First-principles data

According to r2SCAN, orthorhombic Ca<sub>2</sub>Pt<sub>3</sub>Au<sub>4</sub> in Fmmm has an E<sub>f</sub> of -0.7 eV atom⁻¹.